First-principles data

Crystal	Case	Functional	Remark	log10(equilibrium coverage) of the molecularly adsorbed species at 250 °C, as a fraction of sites and with reactions neglected
methylated a-SiO2 representing SiOCH, with surface densities of 2.8 nm⁻² for Si-CH3 and 1.4 nm⁻² for OH	tricarbonyl(trimethylenemethane)ruthenium adsorbed on a full inhibitor layer of butanoic acid (bound by nPrCOOH + OH* → C4H7O2* + H2O; 0.7 per nm²), 1.45 nm² supercell, gas pressure 10 Pa	transition-state theory on r²SCAN+rVV10	not checked against measurements; one patch of a glass that a learned potential made; the slab may have a lower form; with estimated vibrations	-9.0